Calculated properties

compound; case; functional; remark; vertical charge transition level above the VBM of amorphous Al2O3 (charge +1 → 0) [eV]; structural relaxation energy after vertical charging, q = +1 to q = 0 [eV]; vertical charge transition level above the VBM of amorphous Al2O3 (charge 0 → +1) [eV]; structural relaxation energy after vertical charging, q = 0 to q = +1 [eV]; mass-weighted displacement ΔQ between charge states +1 and 0 [amu^½ Å]
an O vacancy near the interface of amorphous Al2O3 on amorphous SiO2; 5.9 Å into the amorphous SiO2 from interface 1, at a site bonded to 2 Si; HSE; "one site in one model; not converged with the cell's size; this method missed its lab check"; 5.24; 2.79; 0.09; 2.36; 10.9